First-principles data

The etch reaction CoCl2(s) + en(g) → CoCl2(en)(g) (en = ethylenediamine) of periodic bulk crystal of CoCl2 (R-3m) was studied in ωB97M-V//r2SCAN+rVV10 (remark: only r2SCAN+rVV10 has a lab check's verdict), where its overall reaction energy per atom removed equals 0.25 eV.
The reaction Sn* + 4 F* + Hacac(g) → Sn vacancy + SnF3(acac)(g) + HF(g) at a top Sn atom (originally bonded to 6 F) on SnF4 (001) surface (1.65 nm² cell) was studied in rev-vdW-DF2//r2SCAN+rVV10 (remark: r2SCAN+rVV10 missed its lab check on which materials etch), where its overall reaction energy per atom removed equals 2.91 eV.